Formula & System & Method & Remark & ¹⁷O C_Q [MHz] & EFG asymmetry parameter η \\
\hline
amorphous InGaZnO4 & O atom (bonded to 2 In and 2 Zn; 2.68 Å from the defect) at interstitial H (charge -1; as H on metal; nearest metals Zn at 1.7 Å, In at 1.8 Å, Zn at 2.8 Å, In at 2.8 Å and Ga at 2.9 Å) & DFT-r2SCAN & such values missed their lab check; a learned potential made the glass; usually not the lowest form at this charge & 3.45 & 0.07 \\